Simulation summary

With r2SCAN meta-GGA, we obtain for CsSb(SO₄)F₂ in Pna2₁ a formation energy of -2.02 eV per atom.
With r2SCAN meta-GGA, we obtain for Ca₈Ir₂Ga in C2/m a resistivity times mean free path along worst axis of 29.4 ×10⁻¹⁶ Ω m².
Calculations on BaRhGa in P213 with r2SCAN meta-GGA yield a colour CIELAB (L*) of 78, a colour CIELAB (a*) of -2, a colour CIELAB (b*) of 5 and a colour CIELAB (C*) of 5.
Calculations on CuCrZrS₄ in Cm with r2SCAN meta-GGA yield a mean Bader charge (Cu) of 0.59 e, a mean Bader charge (Cr) of 1.38 e, a mean Bader charge (Zr) of 2.19 e and a mean Bader charge (S) of -1.04 e.
Calculations on K₃Nd(PO₄)₂ in P2₁/m with r²SCAN shifted to the HSE06 gap (remark: 4f levels left out) yield an onset of direct absorption at 1 per μm of 6.99 eV, a computed onset above band gap of 0.28 eV, an onset of direct absorption at 10 per μm of 7.37 eV, a direct absorption at 589 nm of 0.00 per μm and an efficiency of an ideal solar cell 0.5 μm thick by direct absorption of 0.0 %.
Calculations on BaPdZn2 in Cmcm with r2SCAN meta-GGA yield a plasma frequency of 4.19 eV, a rms Fermi velocity of 5.79 ×10⁵ m/s, a resistivity times mean free path of 17.7 ×10⁻¹⁶ Ω m², a lowest plasma frequency of 2.84 eV, a highest plasma frequency of 4.98 eV and a resistivity times mean free path along best axis of 12.5 ×10⁻¹⁶ Ω m².
Calculations on CsHg₅Br₁₁ in C2/m with r²SCAN+rVV10 yield a computed least direct gap of 2.59 eV and a computed band gap with spin-orbit coupling of 2.43 eV.
With r²SCAN+U, we obtain for LaCoB₅O₁₀ in P2₁/c a mean Bader basin volume (La) of 17.3 Å³, a mean Bader basin volume (Co) of 10.0 Å³, a mean Bader basin volume (B) of 1.3 Å³ and a mean Bader basin volume (O) of 12.6 Å³.
With r2SCAN meta-GGA, we obtain for YF3 in P63cm a field gradient Vzz (Y) of -3.79 ×10²¹ V/m² and a field gradient's asymmetry (Y) of 0.94.
With HSE06 hybrid DFT, we obtain for Ba3Lu2O5F2 in I4/mmm a computed band gap of 5.11 eV.
With r²SCAN+rVV10, we obtain for Rb₃UPu₂Te₆ in C2/m a volume of 38.8 Å³ per atom.
With r2SCAN meta-GGA, we obtain for CsSrH₂F in P4/mmm a distance to the next valence band of 0.00 eV.
Calculations on Ta₆W₅Ir in Immm with r2SCAN meta-GGA yield an absorption of a small sphere in water (400 to 700 nm) of 12 μm²/μm³ and an absorption of a small sphere in water (700 to 1350 nm) of 4.3 μm²/μm³.
With r²SCAN+rVV10, we obtain for C₁₂H₁₃NO₃ in P2₁ an electron density of states mass of 10 m_e, an effective density of conduction states at 300 K of 8.1e+20 per cm³, a distance to the next conduction band of 0.32 eV, a hole mass of 15 m_e, a hole density of states mass of 13 m_e and an effective density of valence states at 300 K of 1.2e+21 per cm³.
Calculations on Sr₂LaRh₉ in R3̄m with r2SCAN meta-GGA yield an interband ε2 (3 eV) of 12 and an interband ε2 (5 eV) of 7.3.
Calculations on CoNiRh₁₄ in Amm2 with r2SCAN meta-GGA yield a mean Bader charge (Co) of 0.48 e, a mean Bader charge (Ni) of 0.21 e and a mean Bader charge (Rh) of -0.05 e.
With r2SCAN meta-GGA, we obtain for V12MoSn3 in Pmmm a plasma frequency of 1.84 eV, a rms Fermi velocity of 1.34 ×10⁵ m/s, a resistivity times mean free path of 21.2 ×10⁻¹⁶ Ω m², a lowest plasma frequency of 1.73 eV, a highest plasma frequency of 1.94 eV and a resistivity times mean free path along best axis of 19.4 ×10⁻¹⁶ Ω m².
Calculations on Ti₄ZnInO₂ in P6̄m2 with r2SCAN meta-GGA yield a permittivity at 633 nm (ε1) of -1.5 and a permittivity at 633 nm (ε2) of 22.
With r²SCAN+rVV10, we obtain for (H₃O)UVO₆ in P2₁/c an electrons per atom (filled shells, U 6d) of 1.6, a band centre from the valence band top (filled shells, U 6d) of -3.30 eV, an electrons per atom (filled shells, U 5f) of 2.6, a band centre from the valence band top (filled shells, U 5f) of -1.77 eV, an electrons per atom (filled shells, V 3d) of 2.9 and a band centre from the valence band top (filled shells, V 3d) of -3.22 eV.
Calculations on Rh₃Zn₂Si₂ in R3̄m with r2SCAN meta-GGA yield a unscreened plasma energy of free electrons of 5.60 eV, a least unscreened plasma energy over polarisations of 4.37 eV, a lowest plasmon of 19.88 eV, a sunlight absorbed by an opaque piece of 41 %, a daylight through a 10 nm film of 25 % and a width of hyperbolic range of 0.00 eV.
Calculations on TiWAl₆ in P4/mmm with r2SCAN meta-GGA yield a nearest neighbours (Al–Al) of 2.69 Å, a nearest neighbours (Ti–Al) of 2.69 Å and a nearest neighbours (W–Al) of 2.69 Å.
Calculations on Y2C electride in R-3m with r²SCAN+rVV10 yield a reflectance (450 nm) of 28 %, a reflectance (550 nm) of 35 %, a reflectance (633 nm) of 39 % and a reflectance (650 nm) of 40 %.
With r2SCAN meta-GGA, we obtain for Sr₃Ga₂Si in Pnma a mean Bader charge (Sr) of 1.28 e, a mean Bader charge (Ga) of -1.30 e and a mean Bader charge (Si) of -1.22 e.
With r2SCAN meta-GGA, we obtain for ScMgZr2 in P4/mmm a reflectance (450 nm) of 55 %, a reflectance (550 nm) of 60 %, a reflectance (633 nm) of 58 % and a reflectance (650 nm) of 57 %.